First-principles data

the La-Mg-Rh-In compound LaMgRhIn3 [Pmma, no. 51] was studied in r2SCAN, where its reflectance at a wavelength of 450 nm equals 52 %, its reflectance at a wavelength of 550 nm equals 59 %, its reflectance at a wavelength of 633 nm equals 61 % and its reflectance at a wavelength of 650 nm equals 60 %.
Within r2SCAN+rVV10, Cs2NbI4Cl2 [I4/mmm] is found to have a cesium electric field gradient (V_zz) of -1.91 ×10²¹ V/m², an EFG asymmetry parameter η at the Cs site of 0.00, a Cs NQCC (absolute value) of 0.158 MHz, a highest Cs NQR frequency of 0.034 MHz, a niobium electric field gradient (V_zz) of 2.68 ×10²¹ V/m² and an EFG asymmetry parameter η at the Nb site of 0.00.
Within r2SCAN, ordered Ba0.75Sr0.25Mg2 [P3m1, no. 156] is found to have a real part ε_1 of the complex permittivity for 633 nm light of -10 and an absorptive part ε_2 of the complex permittivity for 633 nm light of 8.4.
calcium nickel antimonide (CaNi2Sb) [R-3m, no. 166] was studied in r2SCAN, where its reflectance at a wavelength of 450 nm equals 45 %, its reflectance at a wavelength of 550 nm equals 40 %, its reflectance at a wavelength of 633 nm equals 42 % and its reflectance at a wavelength of 650 nm equals 43 %.